Computed values

[r2SCAN+rVV10] a free-standing (111) film of 5 cation layers cut from monoclinic (P21/c) HfO2, in-plane lattice relaxed, with areas as cut, bare (remark: this method missed its lab check): percentage change from bulk in the separation of cation layers 1 and 2 (labelled from the surface inwards, mean of upper and lower faces) = 0.7 %, percentage change from bulk in the separation of cation layers 2 and 3 (labelled from the surface inwards, mean of upper and lower faces) = 1.4 %
[r2SCAN+rVV10] free-standing α-Al2O3(10-10) slab (corundum, R-3c) with 4 cation layers, Miller indices referred to a 4.8 × 4.8 × 13.0 Å cell, clean surface (remark: this method missed its lab check; the film left that phase as it relaxed, and what it became depends on the search): percentage change from bulk in the separation of cation layers 1 and 2 (labelled from the surface inwards, mean of upper and lower faces) = -3.9 %, percentage change from bulk in the separation of cation layers 2 and 3 (labelled from the surface inwards, mean of upper and lower faces) = 23.9 %
[r2SCAN+rVV10] freestanding (100)-oriented film of rocksalt MgO (Fm-3m, 8 cation layers thick), 2×2 supercell, 2 HCl adsorbed on each surface per 35 Å² cell (remark: not checked against measurements; sensitive to the arrangement of H): Δd_1,2/d_bulk (cation layers counted from the higher-vacuum-level face) = 4.1 %, Δd_2,3/d_bulk (cation layers counted from the higher-vacuum-level face) = -0.5 %, Δd_3,4/d_bulk (cation layers counted from the higher-vacuum-level face) = 0.2 %, Δd_4,5/d_bulk (cation layers counted from the higher-vacuum-level face) = 0.0 %, Δd_5,6/d_bulk (cation layers counted from the higher-vacuum-level face) = 0.2 %, Δd_6,7/d_bulk (cation layers counted from the higher-vacuum-level face) = -0.2 %
[r2SCAN+rVV10] freestanding (110)-oriented film of rocksalt ZnO (Fm-3m, 5 cation layers thick), no adsorbates (remark: this method missed its lab check): percentage change from bulk in the separation of cation layers 1 and 2 (labelled from the surface inwards, mean of upper and lower faces) = -12.4 %, percentage change from bulk in the separation of cation layers 2 and 3 (labelled from the surface inwards, mean of upper and lower faces) = 5.0 %